Simulation summary

According to r2SCAN + T-matrix and Boltzmann transport, La_{C} in 3C-SiC (off-centre La configuration with q = +3, phonon–electron scattering omitted) (remark: this method missed its lab check on dopants that give free carriers; the defect's scattering is probably a little low; may not be converged in the phonon mesh) has a defect concentration for a 10% reduction in lattice thermal conductivity at room temperature of 1.4e+18 per cm³ and a defect concentration for a 50% reduction in lattice thermal conductivity at room temperature of 2.3e+19 per cm³.